First-principles data

Compound  Case  Theory  Remark  Result
a single In adatom on Pt(100)  -  RPBE  the same calculation in r2SCAN+rVV10 missed its lab check on metal adatoms  E_ads (vs. isolated atom, negative = bound) -3.742 eV
α-Al2O3  Ge–Ga complex (Ge_Al–Ga_Al), defect charge 0, electron spin 1/2, point symmetry ~C3  r2SCAN on HSE06 geometries  this charge is never the stable one  total aluminum spin population 0.02 electrons; total gallium spin population 0.00 electrons; total germanium spin population 0.39 electrons; total oxygen spin population 0.59 electrons
H/Ge(001)-(2×1), H-covered everywhere but the reaction site  reaction GeH3SiH3(g) → GeH2SiH3* + H* (dissociative adsorption) at the two atoms of one dimer (bare Ge and bare Ge), A = 2.56 nm² per surface cell  r2SCAN+rVV10  this method missed its lab check on barriers  activation energy from the adsorbed state 0.52 eV; transition state energy with respect to the isolated reactants -0.02 eV; backward reaction barrier 1.99 eV; overall kinetic barrier (largest cumulative energy climb between any state and a later one) 0.52 eV
bare Si(001)-2×1 surface  reaction H2S(g) → SH* + H* (dissociative adsorption) at facing atoms of two dimer rows (bare Si and bare Si), A = 2.36 nm² per surface cell  HSE06-D3(BJ)//r2SCAN+rVV10  not checked against measurements; a state with two lone dangling bonds may have a lower, spin-polarized form  energy of reaction, from isolated reactants to product -2.40 eV